DFT results

Compound & Space group & System & Theory & Remark & Result & measured \\
\hline
ZnGa$_{2}$SiO$_{6}$ & P$\bar{6}$m2, no. 187 & - & rev-vdW-DF2 & - & volume 11 Å³ per atom & - \\
VCoGe & Pnma, no. 62 & -0.8% (001) biaxial strain & DFT-PBEsol & - & energy relative to the unstrained cell 1.764 meV/atom; mean in-plane stress, positive in tension -2.713 GPa & - \\
C$_{7}$H$_{3}$IN$_{4}$ & P2$_{1}$, no. 4 & at a pressure of 4.5 GPa & r2SCAN+D3(BJ) & doubtful & electron effective mass 3.05 electron masses & - \\
Ta$_{5}$Nb$_{5}$Mn$_{2}$ & Pmm2, no. 25 & Pmm2-type order, 52% pairs of dissimilar atoms & MACE-MPA-0 (machine-learned potential) & - & lowest optical phonon at the zone centre (negative if imaginary) 52.08 cm⁻¹ & - \\
LaNiSnSi & Cmcm, no. 63 & - & SevenNet-0 (machine-learned potential) & - & volume 21 Å³ per atom & - \\
BaSr$_{2}$Zn$_{3}$O$_{6}$ & C2, no. 5 & - & hybrid DFT (HSE06) & - & volume 16 Å³ per atom & - \\
Y$_{2}$Au$_{3}$Si & Pmm2, no. 25 & - & DFT (r2SCAN) & - & density of states within about 0.2 eV of the Fermi level 0.412 states/eV per atom & - \\
SnMo$_{2}$S$_{2}$Se$_{4}$ & P3m1, no. 156 & - & r2SCAN+rVV10 & - & density 5.943 g/cm³; mean distance to the nearest neighbour 2.540 Å; lattice constant a 3.488 Å; lattice constant c 18.32 Å; mean distance from the Mo site to its 6 nearest neighbours 2.541 Å & - \\
MgGeS3 & Pnma & - & DFT-PBEsol & - & hole mass (harmonic mean over directions) 0.323 m_e; median energy of the optical transitions 2.501 eV & - \\
Sr$_{4}$CoAg$_{3}$ & R$\bar{3}$m, no. 166 & - & r2SCAN+rVV10 & not the ground state & volume 28 Å³ per atom & - \\
NaLi2IrH6 & P-3m1 & - & hybrid DFT (HSE06) & - & volume 12 Å³ per atom & - \\
MgTiZn & P4/nmm, no. 129 & - & hybrid DFT (HSE06) & - & density of states within about 0.2 eV of the Fermi level 0.491 states/eV per atom & - \\
Al$_{2}$TeSe$_{4}$ & C2/m, no. 12 & - & HSE06+D3 & - & electron effective mass 0.29 electron masses & - \\
Cu3Au-type Pd$_{3}$Sn & - & - & DFT (r2SCAN) & - & bulk modulus 168 GPa & - \\
GaNbO$_{4}$ & Pnc2, no. 30 & - & PET-OMat-S (machine-learned potential) & - & bulk modulus 171 GPa & - \\
MoNb$_{5}$Co$_{4}$Ni$_{2}$ & Imm2, no. 44 & - & TM & - & theoretical band gap 0.0 eV & - \\
Nb2PtNi3 & Pmm2 & - & vdW-DF-cx & doubtful: it includes the strain energy of another functional's geometry & formation energy -0.4 eV per atom & - \\
C$_{2}$I$_{4}$O$_{2}$Pt$_{2}$ & C2/c, no. 15 & -1.6% (010) biaxial strain & rev-vdW-DF2 & - & hole mass (harmonic mean over directions) 1.958 m_e & - \\
Al2GaTe3 & C2/m & - & r2SCAN+D3(BJ) & - & formation energy -0.4 eV per atom & - \\
Sn2ZnS2Se & Cmc21 & - & DFT-PBEsol & - & theoretical smallest direct gap 1.155 eV & - \\
HfNiGa & P$\bar{6}$2m, no. 189 & uniaxial strain ε = +3% along [0001] & DFT (r2SCAN) & doubtful: the k-mesh, or the interpolation on it, may be too coarse & energy relative to the unstrained cell 4.831 meV/atom; uniaxial stress, positive in tension 2.267 GPa & - \\
B2 UBi & - & - & WC & - & density of states within about 0.2 eV of the Fermi level 2.285 states/eV per atom; mean Fermi velocity 1.120 10⁵ m/s; spin polarisation near the Fermi level 81.61 %; largest spin moment on one atom 2.397 μB & UBi (Fm-3m): ordered moment = 3 μB (for U, neutron diffraction) \\
In3GaP4 & R-3m & at 6 GPa & AM05 & doubtful & density of states within about 0.2 eV of the Fermi level 0.455 states/eV per atom & - \\
lanthanum chromium oxide (LaCrO₃) & R3̄c & - & r2SCAN+rVV10 & - & theoretical smallest direct gap 2.414 eV & LaCrO3 (Pnma): band gap = 3.21 eV (powder) \\
SrAg$_{2}$GeS$_{3}$Se & P2$_{1}$, no. 4 & - & DFT-PBEsol & - & volume 23 Å³ per atom & - \\
YFeB & P4/nmm, no. 129 & - & WC & - & magnetic moment 0.2 μB per atom & - \\
RuAl$_{3}$ & P6$_{3}$/mmc, no. 194 & +1% (11$\bar{2}$0) biaxial strain & r2SCAN+rVV10 & - & density of states within about 0.2 eV of the Fermi level 0.241 states/eV per atom & - \\
Zn$_{7}$HgSe$_{7}$Te & P3m1, no. 156 & uniaxial strain ε = +1% along [0001] & DFT (r2SCAN) & - & volume 24 Å³ per atom & - \\
BaCaTi$_{2}$O$_{6}$ & P4/mmm, no. 123 & - & hybrid DFT (HSE06) & - & theoretical band gap 3.3 eV & - \\
Ag & - & under biaxial strain of +1.5% in the (110) plane, other dimensions fixed & DFT (r2SCAN) & - & mean distance to the nearest neighbour 2.902 Å; shortest distance from Ag to its first shell of neighbours 2.902 Å; longest distance from Ag to its first shell of neighbours 2.946 Å & - \\
FeCuSi & P63/mmc & - & PBEsol+SOC & not the ground state & density of states within about 0.2 eV of the Fermi level 0.634 states/eV per atom; largest spin moment on one atom 1.291 μB; largest orbital moment on one atom, in size 0.029 μB & - \\
Cr2B & Fddd & +3.6% biaxial strain in the (001) plane & DFT-PBEsol & - & density of states within about 0.4 eV of the Fermi level 0.859 states/eV per atom; energy relative to the unstrained cell 45.07 meV/atom; mean in-plane stress, positive in tension 20.54 GPa & - \\